{"compound": "the Σ7 (321)[-111] symmetric tilt grain boundary in fcc Cu", "system": "pulled along its normal at 0 K with the lateral lattice held, 50-site bicrystal 4.4 Å across at its narrowest with boundaries 12 Å apart", "method": "DFT-PBEsol", "remark": "not checked against measurements", "relative ideal tensile strength change compared with the pristine crystal tensioned along the same axis in its primitive cell [%]": -24.3}